transition-state theory on r²SCAN+rVV10 run on one Bi adatom at the triangular-microfaceted B step of the Cu(111) surface (remark: this method missed its lab check on barriers; only a scale, as the barrier is under 3 kT) finished: intralayer hop rate per path on the terrace, 25 °C = 3.1e+11 s⁻¹, intralayer hop rate per path on the terrace, 100 °C = 4e+11 s⁻¹, intralayer hop rate per path on the terrace, 250 °C = 5.2e+11 s⁻¹, intralayer hop rate per path on the terrace, 400 °C = 6e+11 s⁻¹
transition-state theory on PBEsol with r²SCAN+rVV10's prefactor run on a single Co adatom at a close-packed step of Mo(110) (remark: the same calculation in r2SCAN+rVV10 missed its lab check on barriers; functionals disagree on its spin) finished: intralayer hop rate per path on the terrace, 25 °C = 670 s⁻¹, intralayer hop rate per path on the terrace, 100 °C = 56000 s⁻¹, intralayer hop rate per path on the terrace, 250 °C = 8.7e+06 s⁻¹, intralayer hop rate per path on the terrace, 400 °C = 1.4e+08 s⁻¹
transition-state theory on RPBE with r²SCAN+rVV10's prefactor run on single cobalt adatom at an A-type step, with its square microfacet, on Au(111) (remark: the same calculation in r2SCAN+rVV10 missed its lab check on barriers; only a scale, as the barrier is under 3 kT) finished: intralayer hop rate per path on the terrace, 250 °C = 1.3e+11 s⁻¹, intralayer hop rate per path on the terrace, 400 °C = 2.4e+11 s⁻¹
transition-state theory on PBEsol run on single gold adatom at an A-type step, with its square microfacet, on Pd(111) (remark: the same calculation in r2SCAN+rVV10 missed its lab check on barriers) finished: intralayer hop rate per path on the terrace, 25 °C = 9.1e+09 s⁻¹, intralayer hop rate per path on the terrace, 100 °C = 2.4e+10 s⁻¹
transition-state theory on RPBE with PBEsol's prefactor run on single Rh adatom at a densely packed step edge of V(110) (remark: the same calculation in r2SCAN+rVV10 missed its lab check on barriers; the adatom is metastable, as it's lower once it enters or rearranges the surface; the program warned about an electronic state) finished: intralayer hop rate per path on the terrace, 25 °C = 2.5e+06 s⁻¹, intralayer hop rate per path on the terrace, 100 °C = 3.8e+07 s⁻¹, intralayer hop rate per path on the terrace, 250 °C = 8.1e+08 s⁻¹, intralayer hop rate per path on the terrace, 400 °C = 4.5e+09 s⁻¹
transition-state theory on RPBE with PBEsol's prefactor run on single gold adatom at an A-type step, with its square microfacet, on Pt(111) (remark: the same calculation in r2SCAN+rVV10 missed its lab check on barriers; only a scale, as the barrier is under 3 kT) finished: intralayer hop rate per path on the terrace, 400 °C = 1.1e+11 s⁻¹
transition-state theory on RPBE with r²SCAN+rVV10's prefactor run on single Sn adatom at a densely packed step edge of Ag(100) (remark: the same calculation in r2SCAN+rVV10 missed its lab check on barriers) finished: intralayer hop rate per path on the terrace, 25 °C = 750 s⁻¹, intralayer hop rate per path on the terrace, 100 °C = 60000 s⁻¹, intralayer hop rate per path on the terrace, 250 °C = 9e+06 s⁻¹, intralayer hop rate per path on the terrace, 400 °C = 1.4e+08 s⁻¹
transition-state theory on r²SCAN+rVV10 run on a single Zn adatom at an A step (with a square microfacet) of Os(0001) (remark: this method missed its lab check on barriers; only a scale, as the barrier is under 3 kT) finished: intralayer hop rate per path on the terrace, 250 °C = 2.1e+11 s⁻¹, intralayer hop rate per path on the terrace, 400 °C = 3.5e+11 s⁻¹